Calculated properties

At the PBE0-D3(BJ) on r2SCAN+rVV10 geometries level, one Ar atom in densified vitreous SiO2 (single-cell bottleneck in a ring containing 8 silicon and 8 oxygen atoms, center-to-nearest-atom distance 1.9 Å in the pristine glass, closest approach 2.49 Å between Ar and O) (remark: not checked against measurements; the glass is a bond-switching model) shows a permeation energy barrier ΔE_perm (top of the easiest pathway through the glass, with the free gas as zero) of 1.64 eV and a diffusion energy barrier ΔE_diff (top of the easiest pathway through the glass, with the lowest-energy site as zero) of 1.82 eV.